[r²SCAN] orthorhombic Cd2K2O12S3: E_above_hull = 0.0 meV/atom, cohesive energy of the solid = 4.20 eV/atom, ρ = 3.67 g/cm³ [observed: density = 3.7 g/cm³ (orthorhombic, single crystal)]
[r²SCAN] Be8Os3Ta [#156]: electronic DOS at the Fermi energy = 0.22 per eV per atom
[r²SCAN] AlZnZr2 [#139]: Zr 4d partial density of states at the Fermi level per eV per Zr atom = 1.21, Zn 3d partial density of states at the Fermi level per eV per Zn atom = 0.015, Al 3p partial density of states at the Fermi level per eV per Al atom = 0.31
[r²SCAN] Pd2CuAg [R-3m]: 4d-projected electron count per Pd site in the occupied bands = 9.4, occupied Pd 4d band center relative to the Fermi level = -2.44 eV, 3d-projected electron count per Cu site in the occupied bands = 9.8, occupied Cu 3d band center relative to the Fermi level = -2.08 eV, 4d-projected electron count per Ag site in the occupied bands = 9.9, occupied Ag 4d band center relative to the Fermi level = -4.54 eV